Calculated properties

Cl on O's site in amorphous In-Ga oxide (In:Ga = 2:1), mean over sites by DD-PBE0 (remark: a learned potential made the glass; not checked against measurements; some sites trap no further electrons; some of its traps are shallow in r2SCAN, and may ionise in a larger cell) -> transition level below conduction band (+1/-1) -0.68 eV